DFT results

* epsilon-zirconium dihydride: GGA-PBEsol DOS within ~0.4 eV of EF 0.222 states/eV per atom
* ordered La3Zn1.5Cd0.5 in Amm2: r²SCAN DOS within ~0.4 eV of EF 1.029 states/eV per atom, highest zone-center phonon frequency of the computed cell 141.2 cm⁻¹, ΔH_mix relative to La3Zn2 (I4/mmm) and La3Cd2 (I4/mmm) 8.657 meV per atom
* Ge4 Pb1 Sn1 in Cm: vdW-DF-cx DOS within ~0.4 eV of EF 0.191 states/eV per atom
* Bi2 Ni1 Pd8 Pt1 in C2/m, at p = 3 GPa: GGA-PBEsol DOS within ~0.4 eV of EF 0.864 states/eV per atom
* 1T-tantalum ditelluride in P-3m1: optB86b-vdW DOS within ~0.4 eV of EF 0.565 states/eV per atom
* Au2 Pd3 Y1 in Cmmm: GGA-PBEsol DOS within ~0.4 eV of EF 0.529 states/eV per atom, highest zone-center phonon frequency of the computed cell 275.5 cm⁻¹
* Hf2 N2 Zr1 in C2/m: WC DOS within ~0.4 eV of EF 0.432 states/eV per atom
* S2 Se2 Sn1 Ti1 in Imm2: MS0 DOS within ~0.4 eV of EF 0.136 states/eV per atom